First-principles data

Task: estimate the HSE result for Sn2ZrS4Te2 (P-3m1).
Answer: average DOS within approximately ±0.2 eV of the Fermi level 0.176 states/eV per atom

Q: What does BLYP give for Ca2Ir4ZnPb3 (P-4m2)?
A: The average DOS within approximately ±0.2 eV of the Fermi level is 0.510 states/eV per atom.

Q: What does MS1 give for tetragonal Au2AgIn (No. 139) (fixed Au2CuIn cell)?
A: The average DOS within approximately ±0.2 eV of the Fermi level is 0.257 states/eV per atom and the Fermi-surface average of vF is 14.10 10⁵ m/s.

Q: What does GGA-PBEsol give for orthorhombic Ti2Ni3 (No. 63)?
A: The average DOS within approximately ±0.2 eV of the Fermi level is 0.724 states/eV per atom.